DFT (PBEsol) predicts that LiRaFeF6 (P312) has a VRH shear modulus G of 19.60 GPa, a Young's modulus (Voigt–Reuss–Hill average) of 51.72 GPa, a second-order elastic constant C11 of 73.73 GPa, a second-order elastic constant C12 of 33.97 GPa, a second-order elastic constant C13 of 34.27 GPa and a second-order elastic constant C33 of 77.04 GPa. DFT (r2SCAN) gives orthorhombic zirconium nickel silicide ZrNiSi2 (Cmcm) a cell volume per atom of 15 Å³ per atom. r2SCAN+rVV10 predicts that Cu on the Mn site in cubic perovskite TlMnCl3 (1 in every 6 substituted) has a M_tot per cell of 4 μB and a max. atomic spin moment ms of 4.471 μB. DFT (r2SCAN) predicts that triclinic Li2Cd2In2Te5Se (P1) has an enthalpy of formation of -0.7 eV atom⁻¹. DFT (LDA) predicts that Pb on the Al site in monoclinic aluminum bismuth sulfide AlBiS2 (C2/m) (1 in every 8 substituted) (remark: doubtful) has a mean density of states in a window of roughly ±0.4 eV centred on EF of 0.143 states/eV per atom. SevenNet-0 (machine-learned potential) gives neutral Pt on the Pd site in tetragonal Fe-Pt-Pd-Ni compound FePtPdNi (I-4m2) (32 atoms per supercell, pure elements as reference) a defect formation energy of -0.2 eV. DFT (r2SCAN) gives the (100) surface of Mn5Ge (Cmmm) (7.4 Å film) (remark: doubtful) a net spin moment of 1.7 Bohr magnetons per atom. optB86b-vdW gives alpha-Co2Si a mean density of states in a window of roughly ±0.4 eV centred on EF of 0.979 states/eV per atom, a spin polarization near the Fermi level of -3.32 % and a max. atomic spin moment ms of 0.285 μB. hybrid DFT (HSE06) gives the (10-11) facet of rhombohedral Ta-W compound Ta2W3 (R-3m) (thickness t = 15.0 Å) a mean density of states in a window of roughly ±0.2 eV centred on EF of 0.472 states/eV per atom. DFT (r2SCAN) predicts that As on the Te site (next to 3 Cd and 1 Mg) in trigonal Mg3Cd3S4Te2 (P3m1) (1 in every 8 substituted) has a unit cell dimension a of 4.219 Å, a cell parameter along the c axis of 20.96 Å, an average distance from the dopant site to its 4 nearest neighbors of 2.581 Å and a lattice volume change on a per-atom basis of -1.211 %. hybrid DFT (HSE06) gives trigonal barium calcium rhodium oxide Ba3CaRh2O9 (P-3m1) a mean density of states in a window of roughly ±0.4 eV centred on EF of 0.174 states/eV per atom, a spin polarization near the Fermi level of -100 % and a max. atomic spin moment ms of 1.024 μB. optB88-vdW gives Si on the C site (next to 3 Ti and 3 V) in monoclinic Ti5V3C2N2 (Cm) (1 in every 4 substituted) (remark: doubtful: it includes the strain energy of another functional's geometry) a substitutional energy of 3.1 eV.